Computed values

Calculations on monoclinic Ca5Mn4O10 (space group C2, No. 5) with r²SCAN+U yield an energy of formation of -2.66 eV per atom.

With PBE, we obtain for Gd2CuZn (space group Fm-3m) a shear modulus of 30.9 GPa and a Young's modulus of 79 GPa.

Calculations on Na2LuYS4 (space group R-3m) with r2SCAN yield a computed least direct gap of 3.44 eV.

With G0W0 with the Bethe-Salpeter equation (from r²SCAN), we obtain for triclinic ZnP2O6 (space group P1, No. 1) a computed optical gap by G0W0 and the Bethe-Salpeter equation of 7.45 eV, an energy of the lowest direct exciton by G0W0 and the Bethe-Salpeter equation of 7.45 eV and a computed binding energy of the exciton that the optical gap counts of 1.38 eV.

Calculations on Co4OBr6 (space group F-43m) with r²SCAN+U yield a density of 4.14 g/cm³.

Calculations on tetragonal Mo2ReGaGe5 (space group I4mm, No. 107) with r2SCAN yield a volume of 14.8 Å³ per atom.

With r²SCAN+U, we obtain for RbCoVO4 (space group P63) an energy of formation of -2.11 eV per atom.

Calculations on orthorhombic InAl2Sb3 (space group Imm2, No. 44) with r²SCAN+rVV10 yield a density of 4.79 g/cm³, an energy above competing phases of 3 meV/atom and a cohesive energy of 3.31 eV/atom.

With PBE, we obtain for CsCu2Br3 (space group Cmcm) a density of 4.42 g/cm³, an energy above competing phases of 5 meV/atom and a cohesive energy of 2.78 eV/atom.

With DD-r²SCANH with spin-orbit coupling, we obtain for trigonal RbAu3Se2 (space group P-3m1, No. 164) an excess of the least direct gap over the band gap by DD-r2SCANH of 0.45 eV.

Calculations on triclinic V5O4(PO4)2 (space group P-1, No. 2) with r2SCAN yield an energy of formation of -2.55 eV per atom.

With r²SCAN+rVV10, we obtain for orthorhombic LiSrLuTe3 (space group Cmcm, No. 63) a density of 6.11 g/cm³ and a cohesive energy of 4.23 eV/atom.

With HSE06, we obtain for hexagonal RbTlS (space group P6_3/mmc, No. 194) a computed least direct gap of 2.51 eV.

With r2SCAN, we obtain for trigonal Rb2Sn4O7 (space group P-3, No. 147) a net moment of 0.00 μB per atom.

With r2SCAN, we obtain for monoclinic LaCoIr3B4 (space group P2, No. 3) a density of 12.09 g/cm³, an energy above competing phases of 43 meV/atom, a cohesive energy of 6.66 eV/atom and a states at Fermi level of 0.27 per eV per atom.

Calculations on tetragonal NaAlSiS4 (space group I-4, No. 82) with an optimally tuned hybrid (PBE-based) yield a computed excess of the least direct gap over the band gap, by the optimally tuned hybrid of 0.04 eV, a tuned share of exact exchange at short range of 36.9 % and a spread of the Wannier function that it's tuned on of 1.89 Å².

Calculations on K3MnS4 (space group P-6) with r²SCAN+rVV10 yield a density of 2.18 g/cm³, an energy above competing phases of 80 meV/atom and a cohesive energy of 3.40 eV/atom.

Calculations on LaFeO3 (space group R-3c) with PBEsol yield a largest atomic moment of 2.36 μB, a magnetisation of 0.60 T, a size of the spin polarisation at Fermi level of 62 % and a lead of parallel spins over the best other order of 69 meV per magnetic atom. In experiments on LaFeO3 (Pnma), the ordered moment is 4.6 μB (for Fe). In experiments on LaFeO3 (orthoferrite (perovskite), Pnma), the saturation magnetisation is 0.00829 T (298 K, weak net moment of canted antiferromagnet).

Calculations on orthorhombic Te2Cl (space group Fmmm, No. 69) with HSE06 yield a computed band gap of 0.00 eV.

With r²SCAN+U, we obtain for rhombohedral Ni3TeO6 (space group R-3, No. 148) a density of 6.10 g/cm³ and an energy above competing phases of 47 meV/atom.

With r²SCAN+rVV10, we obtain for trigonal LuGaBr (space group P-3m1, No. 164) an exfoliation energy of 14.3 meV/Å², a depth of a free layer's highest filled level below the vacuum's of 4.12 eV, a net moment of a free layer of 0 μB per nm², a computed excess of a free layer's least direct gap over its band gap of 1.21 eV and a computed excess of a free layer's band gap over the crystal's of 0.08 eV.

Calculations on orthorhombic LaEuNi2O6 (space group Pmc2_1, No. 26) with PBE yield a computed band gap of 0.00 eV.

With r2SCAN, we obtain for tetragonal TlNi2S2 (space group I4/mmm, No. 139) a density of 6.99 g/cm³, an energy above competing phases of 58 meV/atom, a cohesive energy of 3.85 eV/atom and a states at Fermi level of 0.75 per eV per atom.

Calculations on rhombohedral Sc2RhAl3 (space group R-3m, No. 166) with r2SCAN yield an energy of formation of -0.79 eV per atom.

Calculations on LiCoCrO3(PO4) (space group P1) with r²SCAN+U yield a volume of 13.6 Å³ per atom.

Calculations on cubic GdPdAu6 (space group Fm-3m, No. 225) with r2SCAN yield a volume of 18.5 Å³ per atom.

Calculations on orthorhombic FeScO2(OH)2 (space group Fdd2, No. 43) with r²SCAN+U yield an energy of formation of -2.15 eV per atom.

Calculations on lithium niobite (LiNbO2) with HSE06 yield a computed least direct gap of 2.44 eV and a density of 5.81 g/cm³.

Calculations on CrN (space group P-6m2) with PBE yield a computed band gap of 0.00 eV.

With r²SCAN+rVV10, we obtain for Pb5Bi2O8 (space group P4mm) a density of 9.09 g/cm³, an energy above competing phases of 128 meV/atom and a cohesive energy of 4.06 eV/atom.

With r²SCAN+rVV10, we obtain for tetragonal LiY2Ni2 (space group P4/mbm, No. 127) an energy of formation of -0.21 eV per atom.

Calculations on cubic Rh2As (space group Fm-3m, No. 225) with r2SCAN yield a centre of the filled Rh d states of -2.62 eV.